* Zn5Se3Cl4 (C2/m): G0W0 from r²SCAN (with r²SCAN's spin-orbit coupling added) calculated direct bandgap E_g,dir (G0W0 with SOC) 3.96 eV, calculated E_g,dir − E_g (G0W0+SOC) 0.02 eV
* BeAl2SiN4 (I-4): G0W0 from r²SCAN calculated direct bandgap E_g,dir (G0W0 with SOC) 5.54 eV, calculated E_g,dir − E_g (G0W0+SOC) 0.00 eV
* MgAlSiP3 (Cc): G0W0 from r²SCAN calculated direct bandgap E_g,dir (G0W0 with SOC) 2.47 eV, calculated E_g,dir − E_g (G0W0+SOC) 0.14 eV
* AlN (F-43m): G0W0 from r²SCAN calculated direct bandgap E_g,dir (G0W0 with SOC) 6.30 eV, calculated E_g,dir − E_g (G0W0+SOC) 0.95 eV
* Al3SiCN3 (Pmn21): G0W0 from r²SCAN calculated direct bandgap E_g,dir (G0W0 with SOC) 5.61 eV, calculated E_g,dir − E_g (G0W0+SOC) 0.15 eV
* titanium dibromide (P63/mmc): G0W0 from r²SCAN (with r²SCAN's spin-orbit coupling added) calculated direct bandgap E_g,dir (G0W0 with SOC) 1.30 eV, calculated E_g,dir − E_g (G0W0+SOC) 0.27 eV
* Ba2CaBi2 (Cmc21): G0W0 from r²SCAN (with r²SCAN's spin-orbit coupling added) calculated direct bandgap E_g,dir (G0W0 with SOC) 1.40 eV, calculated E_g,dir − E_g (G0W0+SOC) 0.06 eV
* ZnBeSe2 (R3m): G0W0 from r²SCAN (with r²SCAN's spin-orbit coupling added) calculated direct bandgap E_g,dir (G0W0 with SOC) 3.77 eV, calculated E_g,dir − E_g (G0W0+SOC) 0.00 eV
* AgBiP2Se6 (R3): G0W0 from r²SCAN (with r²SCAN's spin-orbit coupling added) calculated direct bandgap E_g,dir (G0W0 with SOC) 2.14 eV, calculated E_g,dir − E_g (G0W0+SOC) 0.09 eV
* Ga2GeSe (I-42d): G0W0 from r²SCAN (with r²SCAN's spin-orbit coupling added) calculated direct bandgap E_g,dir (G0W0 with SOC) 1.05 eV, calculated E_g,dir − E_g (G0W0+SOC) 0.00 eV
* aluminum carbide (P-3m1): G0W0 from r²SCAN calculated direct bandgap E_g,dir (G0W0 with SOC) 2.42 eV, calculated E_g,dir − E_g (G0W0+SOC) 0.89 eV
* GeSi2O6 (P212121): G0W0 from r²SCAN (with r²SCAN's spin-orbit coupling added) calculated direct bandgap E_g,dir (G0W0 with SOC) 8.32 eV, calculated E_g,dir − E_g (G0W0+SOC) 0.00 eV
* AlGe2AsO8 (Immm): G0W0 from r²SCAN (with r²SCAN's spin-orbit coupling added) calculated direct bandgap E_g,dir (G0W0 with SOC) 4.02 eV, calculated E_g,dir − E_g (G0W0+SOC) 0.00 eV
* Tl2Si2O5 (P63/mmc): G0W0 from r²SCAN (with r²SCAN's spin-orbit coupling added) calculated direct bandgap E_g,dir (G0W0 with SOC) 5.43 eV, calculated E_g,dir − E_g (G0W0+SOC) 0.03 eV
* Zn6GaAlSb4Te5 (P21): G0W0 from r²SCAN (with r²SCAN's spin-orbit coupling added) calculated direct bandgap E_g,dir (G0W0 with SOC) 1.71 eV, calculated E_g,dir − E_g (G0W0+SOC) 0.03 eV
* 2H-MoSe2 (P63/mmc): G0W0 from r²SCAN (with r²SCAN's spin-orbit coupling added) calculated direct bandgap E_g,dir (G0W0 with SOC) 1.70 eV, calculated E_g,dir − E_g (G0W0+SOC) 0.36 eV
* ZnInSbTe (Cc): G0W0 from r²SCAN (with r²SCAN's spin-orbit coupling added) calculated direct bandgap E_g,dir (G0W0 with SOC) 0.94 eV, calculated E_g,dir − E_g (G0W0+SOC) 0.00 eV
* MoSiN4 (R3m): G0W0 from r²SCAN (with r²SCAN's spin-orbit coupling added) calculated direct bandgap E_g,dir (G0W0 with SOC) 2.46 eV, calculated E_g,dir − E_g (G0W0+SOC) 0.07 eV
* Si2O(BO3)2 (P321): G0W0 from r²SCAN calculated direct bandgap E_g,dir (G0W0 with SOC) 9.74 eV, calculated E_g,dir − E_g (G0W0+SOC) 0.17 eV
* PtSnS (P213): G0W0 from r²SCAN (with r²SCAN's spin-orbit coupling added) calculated direct bandgap E_g,dir (G0W0 with SOC) 1.41 eV, calculated E_g,dir − E_g (G0W0+SOC) 0.28 eV
* LaSeS (P4bm): G0W0 from r²SCAN (with r²SCAN's spin-orbit coupling added) calculated direct bandgap E_g,dir (G0W0 with SOC) 1.44 eV, calculated E_g,dir − E_g (G0W0+SOC) 0.98 eV
* LaYGa2O6 (R3): G0W0 from r²SCAN (with r²SCAN's spin-orbit coupling added) calculated direct bandgap E_g,dir (G0W0 with SOC) 6.16 eV, calculated E_g,dir − E_g (G0W0+SOC) 0.06 eV
* Ca2Mg2(CN2)N2 (R-3m): G0W0 from r²SCAN calculated direct bandgap E_g,dir (G0W0 with SOC) 4.76 eV, calculated E_g,dir − E_g (G0W0+SOC) 0.09 eV
* ZnIn2Ga2As4Te (P1): G0W0 from r²SCAN (with r²SCAN's spin-orbit coupling added) calculated direct bandgap E_g,dir (G0W0 with SOC) 0.94 eV, calculated E_g,dir − E_g (G0W0+SOC) 0.00 eV